Calculated properties

Crystal, Symmetry, Case, Functional, Result
alpha-ditantalum carbide, -, -, r2SCAN+D4, bulk modulus 276 GPa
Sm8Sb3O8 (401), C2/m, -, r2SCAN meta-GGA, work function 3.03 eV
Ga3Sc5 (010), C2/m, -, r2SCAN meta-GGA, surface energy 1.44 J/m²
CuHf2Ge2, P4/mbm, -, r2SCAN meta-GGA, bulk modulus 142 GPa
InSiO3, P-31m, -, r2SCAN meta-GGA, formation energy -2.14 eV per atom
silver metagermanate, P212121, -, DD-r2SCANH with spin-orbit coupling, excess of the least direct gap over the band gap by DD-r2SCANH 0.02 eV
GaMg2CuS4, Pmn21, temperature: 300, Boltzmann equation in r2SCAN, "mean lattice thermal conductivity in r2SCAN at 300 K 5.55 W/(m K); lattice thermal conductivity in its worst direction at 300 K by the Boltzmann equation in r2SCAN 5.06 W/(m K); ratio of the best direction's lattice thermal conductivity to the worst's at 300 K by the Boltzmann equation in r2SCAN 1.15; mean width of the phonons, as a share of their frequency, at 300 K by the Boltzmann equation in r2SCAN 2.22 %; share of the lattice thermal conductivity that is tunnelling between modes at 300 K by the Boltzmann equation in r2SCAN 3.63 %"
Zr3C2Bi, P63/mmc, -, "Eliashberg theory (on r2SCAN's linear response, with PBEsol's spin-orbit correction)", "product of λ and the phonons' mean square energy in r2SCAN, with any correction for spin-orbit coupling 353 meV²; logarithmic mean energy of the phonons that couple 15.8 meV"